Simulation summary

[r²SCAN+rVV10] Pca2_1 ZrO2 (001) slab in vacuum (6 cation layers), polar axis c, 1×2 cell, with 2 × (OH⁻ added on the positive face and H⁺ added on the negative face), doped with 1 Ge for Zr per 53 Å² cell, dopants in the outermost cation layer at the polarization's positive face (remark: this method missed its lab check): segregation energy from the film's middle (negative if favorable) = -1.170 eV per Ge
[PBEsol on r²SCAN+rVV10 geometries] Pca2_1 Hf0.5Zr0.5O2 (001) slab in vacuum (6 cation layers), polar axis c, Hf and Zr in alternate planes, 1×2 cell, with 2 × (OH⁻ added on the positive face and H⁺ added on the negative face), doped with 1 Ge for Hf per 53 Å² cell, dopants in the outermost cation layer at the polarization's positive face (remark: the same calculation in r2SCAN+rVV10 missed its lab check): segregation energy from the film's middle (negative if favorable) = -1.064 eV per Ge